First-principles data

Si-I, (S_Si–Bi_Si) defect complex, charge state 0, Cs symmetry, close to C3v by PBEsol at r2SCAN's lattice → average S–Si bond length (3 bonds of the defect S, 64-site supercell, single k-point) 2.318 Å